First-principles data

product complex of the gas-phase abstraction Ir(Me-amd)(CO)2 + O → Ir(CH3NC(CH3)NCH2)(CO)2 + OH, triplet; Me-amd: N,N'-dimethylacetamidinate by PBE0-D3(BJ)//ωB97X-D3(BJ) (remark: not checked against measurements) => 298 K enthalpy referenced to the isolated reactants -185.4 kJ/mol
reactant complex of the gas-phase protolysis MoCp2Cl2 + CH3OH → Mo(CH3O)CpCl2 + CpH, singlet by PBE0-D3(BJ)//ωB97X-D3(BJ) (remark: not checked against measurements) => 298 K enthalpy referenced to the isolated reactants -40.6 kJ/mol